Calculated properties

With r2SCAN molecular dynamics, we obtain for the recoil ejection of MoF from the surface of initially clean Mo(100) surface with F at a coverage of 7.6 × 10¹⁴ cm⁻² (7.767 eV outward recoil normal to the surface applied to all of MoF including shared ligands, one trajectory, 8 Mo-Mo and 1 F-Mo bonds to the surface, Mo 1.60 Å below the highest atom, A = 0.79 nm², T = 0 K) a Δz(MoF, t = 174.03 fs) of 3.52 Å and a Δz(MoF, t = 219.8 fs) of 4.00 Å.